Simulation summary

Formula	Symmetry	System	Theory	Result
Pt-Ni-Al compound PtNiAl2	I-4m2, #119	-	r²SCAN+rVV10	ab-plane ρ × λ 11.55 10⁻¹⁶ Ω m²; ρλ along the c-axis 20.02 10⁻¹⁶ Ω m²
Mg-Ni-Al compound MgNi2Al	P4/mmm, #123	at the lattice parameters of MgPt2Al	r²SCAN+rVV10	ab-plane ρ × λ 9.762 10⁻¹⁶ Ω m²; ρλ along the c-axis 11.30 10⁻¹⁶ Ω m²
MgLaNi2Ge2 (magnesium lanthanum nickel germanide)	P-3m1, #164	-	DFT (PBEsol)	ab-plane ρ × λ 10.51 10⁻¹⁶ Ω m²; ρλ along the c-axis 17.86 10⁻¹⁶ Ω m²; Hill-averaged Poisson ratio 0.276; isotropic aggregate VP 5.095 km/s; aggregate shear-wave velocity VS 2.832 km/s; elastic Debye temperature θD 363.5 K
Zr2CAs	R3m	on the lattice of Ti2CAs	DFT (PBEsol)	ab-plane ρ × λ 12.05 10⁻¹⁶ Ω m²; ρλ along the c-axis 7.310 10⁻¹⁶ Ω m²
SrLuZn2Si2 (strontium lutetium zinc silicide)	P-3m1, #164	-	DFT (PBEsol)	ab-plane ρ × λ 14.69 10⁻¹⁶ Ω m²; ρλ along the c-axis 53.46 10⁻¹⁶ Ω m²; Hill-averaged Poisson ratio 0.235; isotropic aggregate VP 4.675 km/s; aggregate shear-wave velocity VS 2.752 km/s; elastic Debye temperature θD 332.3 K
TaNbSi2P2	P4mm, #99	-	DFT (PBEsol)	ab-plane ρ × λ 34.25 10⁻¹⁶ Ω m²; ρλ along the c-axis 31.37 10⁻¹⁶ Ω m²; Hill-averaged Poisson ratio 0.281; isotropic aggregate VP 6.551 km/s; aggregate shear-wave velocity VS 3.615 km/s; elastic Debye temperature θD 488.2 K
IrCu	R-3m	-	optB88-vdW	ab-plane ρ × λ 5.137 10⁻¹⁶ Ω m²; ρλ along the c-axis 6.495 10⁻¹⁶ Ω m²
Ba-Au-Cu compound BaAuCu	P-6m2, #187	-	r2SCAN meta-GGA	ab-plane ρ × λ 19.46 10⁻¹⁶ Ω m²; ρλ along the c-axis 33.75 10⁻¹⁶ Ω m²
Zr-Ir-Pd compound ZrIr2Pd	P4/mmm, #123	-	r2SCAN meta-GGA	ab-plane ρ × λ 8.632 10⁻¹⁶ Ω m²; ρλ along the c-axis 11.34 10⁻¹⁶ Ω m²
HfZnAl2	I4/mmm	on the lattice of TaZnAl2	DFT (PBEsol)	ab-plane ρ × λ 9.604 10⁻¹⁶ Ω m²; ρλ along the c-axis 9.061 10⁻¹⁶ Ω m²
CaY2SnC	P4/mmm	-	DFT (PBEsol)	ab-plane ρ × λ 100.8 10⁻¹⁶ Ω m²; ρλ along the c-axis 87.31 10⁻¹⁶ Ω m²; Hill-averaged Poisson ratio 0.173; isotropic aggregate VP 5.637 km/s; aggregate shear-wave velocity VS 3.546 km/s; elastic Debye temperature θD 408.5 K
Ir-Cu-Al compound IrCu2Al3	P-3m1, #164	-	DFT (PBEsol)	ab-plane ρ × λ 10.75 10⁻¹⁶ Ω m²; ρλ along the c-axis 14.37 10⁻¹⁶ Ω m²; Hill-averaged Poisson ratio 0.333; isotropic aggregate VP 5.442 km/s; aggregate shear-wave velocity VS 2.724 km/s; elastic Debye temperature θD 386.0 K